CrMnZn intermetallic [Imm2, orthorhombic] by r²SCAN → d ln μ/d ln V of the magnetic moment μ 0.71, bulk modulus 92.4 GPa
Mo3FePtN [P213] by r²SCAN → d ln μ/d ln V of the magnetic moment μ 1.18, bulk modulus 277 GPa
Co$_2$SbTe [P$\bar{6}$m2, hexagonal] by r²SCAN → d ln μ/d ln V of the magnetic moment μ 1.30, bulk modulus 86.2 GPa
V$_{14}$WAl intermetallic [Cmmm, orthorhombic] by r²SCAN → d ln μ/d ln V of the magnetic moment μ 9.81, bulk modulus 147 GPa
silver manganese sulfide (AgMnS$_2$) [C2/m, monoclinic] by r²SCAN → d ln μ/d ln V of the magnetic moment μ 0.15, bulk modulus 38.0 GPa
Y$_3$Fe$_8$Co intermetallic [R$\bar{3}$m, rhombohedral] by r²SCAN → d ln μ/d ln V of the magnetic moment μ 0.71, bulk modulus 111 GPa
YMn₄Ga₈ [I4/mmm] by r²SCAN → d ln μ/d ln V of the magnetic moment μ 1.13, bulk modulus 76.3 GPa
Mg$_2$MnPd$_9$ intermetallic [P4/mmm, tetragonal] by r²SCAN → d ln μ/d ln V of the magnetic moment μ 0.44, bulk modulus 148 GPa
Zr6MnSn2 [P-62m] by r²SCAN → d ln μ/d ln V of the magnetic moment μ 1.66, bulk modulus 98.5 GPa
gold titanium sulfide (AuTi$_2$S$_4$) [Fd$\bar{3}$m, cubic] by r²SCAN → d ln μ/d ln V of the magnetic moment μ 3.24, bulk modulus 97.3 GPa
Sc2CuSi2 [C2/m] by r²SCAN → d ln μ/d ln V of the magnetic moment μ 1.84, bulk modulus 114 GPa
LaCrZr2N4 [Cmcm] by r²SCAN → d ln μ/d ln V of the magnetic moment μ 1.82, bulk modulus 195 GPa
vanadium chromium aluminum carbide (VCrAlC) [P$\bar{3}$m1, trigonal] by r²SCAN → d ln μ/d ln V of the magnetic moment μ 3.68, bulk modulus 162 GPa; vs experiment: VCrAlC (MAX 211, P63/mmc): bulk modulus 219 GPa (anvil cell compression)
CaMn4Ga8 [I4/mmm] by r²SCAN → d ln μ/d ln V of the magnetic moment μ 0.99, bulk modulus 68.6 GPa
CrNi$_2$Pt intermetallic [P4/mmm, tetragonal] by r²SCAN → d ln μ/d ln V of the magnetic moment μ 1.71, bulk modulus 200 GPa
Sc$_{10}$Ge$_3$Te$_3$ [P$\bar{6}$2m, hexagonal] by r²SCAN → d ln μ/d ln V of the magnetic moment μ 2.17, bulk modulus 81.2 GPa